Calculated properties

gaseous Ru(allyl)Cl(CO)3, name: (allyl)tricarbonylchlororuthenium by ωB97X-D3(BJ) → shortest centre–ligand Ru–C bond distance 1.883 angstrom, max. central atom-ligand distance d(Ru-C) 2.224 angstrom, distance between the ruthenium and chlorine atoms 2.422 angstrom, smallest angle between two Ru–C bonds at the same Ru atom 94 degrees, θ_max(C–Ru–C) 99 degrees, min ∠C-Ru-Cl 84 degrees
gaseous RuEt(CO)2⁺, singlet, cation of: dicarbonyl(ethyl)ruthenium by ωB97X-D3(BJ) → shortest centre–ligand Ru–C bond distance 1.835 angstrom, max. central atom-ligand distance d(Ru-C) 2.001 angstrom, smallest angle between two Ru–C bonds at the same Ru atom 88 degrees, θ_max(C–Ru–C) 103 degrees
gaseous Ru(EtCp)Et(CO)2⁻, doublet, anion of: dicarbonyl(ethyl)(ethylcyclopentadienyl)ruthenium by ωB97X-D3(BJ) → shortest centre–ligand Ru–C bond distance 1.809 angstrom, max. central atom-ligand distance d(Ru-C) 2.381 angstrom, smallest angle between two Ru–C bonds at the same Ru atom 86 degrees, θ_max(C–Ru–C) 92 degrees, smallest C-Ru-EtCp angle 122 degrees, largest C-Ru-EtCp angle 132 degrees
gaseous Ru(PhEt)(dmbd), name: (2,3-dimethylbutadiene)(ethylbenzene)ruthenium by ωB97X-D3(BJ) → shortest centre–ligand Ru–C bond distance 2.118 angstrom, max. central atom-ligand distance d(Ru-C) 2.212 angstrom, PhEt-Ru-dmbd angle 173 degrees
gaseous Ru(allyl)I⁻, doublet, anion of: (allyl)iodoruthenium by ωB97X-D3(BJ) → shortest centre–ligand Ru–C bond distance 2.043 angstrom, max. central atom-ligand distance d(Ru-C) 2.086 angstrom, distance between the ruthenium and iodine atoms 2.654 angstrom, I-Ru-allyl angle 176 degrees
gaseous RuEt(CO), name: carbonyl(ethyl)ruthenium by ωB97X-D3(BJ) → shortest centre–ligand Ru–C bond distance 1.825 angstrom, max. central atom-ligand distance d(Ru-C) 2.004 angstrom, C–Ru–C angle 100 degrees
gaseous RuMe3⁺, triplet, cation of: trimethylruthenium by ωB97X-D3(BJ) → shortest centre–ligand Ru–C bond distance 1.976 angstrom, max. central atom-ligand distance d(Ru-C) 1.993 angstrom, smallest angle between two Ru–C bonds at the same Ru atom 98 degrees, θ_max(C–Ru–C) 105 degrees
gaseous Ru(dmbd)(CO)3, dmbd: 2,3-dimethylbutadiene by PBE0-D3(BJ) → shortest Ru-C distance, centre to ligand 1.912 angstrom, maximum centre–ligand Ru–C bond distance 2.199 angstrom, intrinsic atomic orbital charge on the central Ru 0.65 e, net atomic charge of the central ruthenium atom by Bader partitioning 0.78 e
gaseous Ru(chd)(CO)2⁻, doublet, anion of: dicarbonyl(1,3-cyclohexadiene)ruthenium by ωB97X-D3(BJ) → shortest centre–ligand Ru–C bond distance 1.859 angstrom, max. central atom-ligand distance d(Ru-C) 2.201 angstrom, C–Ru–C angle 97 degrees, smallest C-Ru-chd angle 126 degrees, largest C-Ru-chd angle 128 degrees